DFT results

Compound	Space group	System	Theory	Remark	Result
Sc2SeTe2	-	two-dimensional structure	HSE03	doubtful	E_vac − E_CBM 4.46 eV
rhombohedral CdCrSe2	R3m	(11-20) slab, film thickness 8.3 Å	PBEsol	-	electronic DOS in a window of about ±0.2 eV centered on the Fermi energy 0.240 states/eV per atom; spin polarization near EF 99.15 %; highest spin magnetic moment among all atomic sites 3.604 μB